Calculated properties

HSE06+D3 predicts that orthorhombic O7 Sb2 Se2 in Imm2, no. 44 has a calculated Eg of 4.24 eV.